[r²SCAN+rVV10] tetragonal Na3PS4 [P-421c], (101) surface: surface energy = 0.39 J/m2